LAK on r2SCAN geometries run on InGaZnO₄ in the amorphous state, O atom (bonded to 1 Ga and 2 Zn; 3.56 Å from the defect) at interstitial H (charge -1; as a hydroxyl; nearest metals Zn at 2.6 Å, Zn at 2.7 Å, In at 2.7 Å, In at 2.9 Å and Zn at 3.4 Å) (remark: such values missed their lab check; a learned potential made the glass; it may ionize in a larger cell; metals trap two of the electrons, and in HSE06 such forms are almost never as stable as charge +1) finished: ¹⁷O quadrupole coupling constant (C_Q) = -3.10 MHz
LAK on r2SCAN geometries run on amorphous gallium-zinc oxide (2:1 Ga:Zn), O atom (bonded to 2 Ga and 1 Zn; 2.78 Å from the defect) at an O vacancy (charge +2; the missing O was bonded to 3 Ga; nearest metals Ga at 2.0 Å, Ga at 2.2 Å, Ga at 2.4 Å, Zn at 3.1 Å and Ga at 3.1 Å) (remark: such values missed their lab check; a learned potential made the glass) finished: ¹⁷O quadrupole coupling constant (C_Q) = 3.92 MHz
r2SCAN run on amorphous In-Ga-Zn-O (In:Ga:Zn = 4:1:1), O atom (bonded to 3 In and 1 Zn; 3.29 Å from the defect) at an O vacancy (charge +2; the missing O was bonded to 3 In and 1 Zn; nearest metals In at 2.4 Å, In at 2.6 Å, Zn at 2.6 Å, In at 2.7 Å and In at 3.3 Å) (remark: such values missed their lab check; a learned potential made the glass) finished: ¹⁷O quadrupole coupling constant (C_Q) = 2.67 MHz, electric-field-gradient (EFG) asymmetry η = 0.67
LAK on r2SCAN geometries run on amorphous In-Ga-Zn-O (In:Ga:Zn = 5:1:3), O atom (bonded to 4 In; 3.11 Å from the defect) at interstitial H (charge +1; as a hydroxyl; nearest metals Zn at 2.4 Å, In at 2.6 Å, Ga at 2.6 Å, In at 2.8 Å and In at 3.1 Å) (remark: such values missed their lab check; a learned potential made the glass) finished: ¹⁷O quadrupole coupling constant (C_Q) = -2.72 MHz
HSE06 on r2SCAN geometries run on amorphous In-Ga-Zn-O (In:Ga:Zn = 4:2:3), O atom (bonded to 1 In and 2 Ga; 2.87 Å from the defect) at an O vacancy (charge 0; the missing O was bonded to 1 In, 1 Ga and 2 Zn; nearest metals Ga at 1.7 Å, Zn at 1.9 Å, Zn at 2.0 Å, In at 2.9 Å and Ga at 3.2 Å) (remark: such values missed their lab check; a learned potential made the glass) finished: ¹⁷O quadrupole coupling constant (C_Q) = 5.17 MHz
r2SCAN run on amorphous In-Ga-Zn-O (In:Ga:Zn = 1:3:2), O atom (bonded to 3 Ga at 1.84 to 1.91 Å), defect-free, quenched sample 2 (remark: such values missed their lab check; a learned potential made the glass) finished: ¹⁷O quadrupole coupling constant (C_Q) = 5.20 MHz, electric-field-gradient (EFG) asymmetry η = 0.23
LAK on r2SCAN geometries run on amorphous In-Ga-Zn oxide (In:Ga:Zn = 3:1:2), O atom (bonded to 3 In and 1 Zn; 2.93 Å from the defect) at an O vacancy holding one H (charge -1; as H on metal; the missing O was bonded to 2 In and 2 Zn; nearest metals In at 1.3 Å, In at 1.7 Å, In at 2.8 Å, Zn at 3.8 Å and Ga at 3.8 Å) (remark: such values missed their lab check; a learned potential made the glass; metals trap two of the electrons, and in HSE06 such forms are almost never as stable as charge +1) finished: ¹⁷O quadrupole coupling constant (C_Q) = 0.97 MHz